PW6B95-D3(BJ)//ωB97X-D3(BJ) gives the gas-phase reaction Ru(C2H5)Cp(CO)2 + Si(OH)(OSiH3)3 → Ru(C2H5)(OH)(CO)2 + Si(OSiH3)3(cyclo[CHCHCHCHCH]) (second reactant: a molecular model of a lone silanol; surface modeled: silica) (remark: not checked against measurements) a reaction enthalpy at 298 K of 264.1 kJ/mol.
PBE0-D3(BJ)//ωB97X-D3(BJ) gives the reaction of In(CH3)3 with H2O2 to form In(CH3)2(OOH) and CH4 in the gas phase a reaction enthalpy at 298 K of -77.6 kJ/mol.
PW6B95-D3(BJ)//ωB97X-D3(BJ) (ωB97X-V for some structures) gives the gas-phase oxidative addition Ru(PhEt) + Cl2 → Ru(PhEt)Cl2 (PhEt: ethylbenzene) (remark: the same calculation in ωB97M-V missed its lab check on transition metals' reaction enthalpies) a reaction enthalpy at 298 K of -503.8 kJ/mol.
r2SCAN-D4//ωB97X-D3(BJ) gives the gas-phase ligand exchange NbH3Cp2 + SiH2Cl2 → NbH2Cp2Cl + SiH3Cl (remark: not checked against measurements) a reaction enthalpy at 298 K of 15.7 kJ/mol.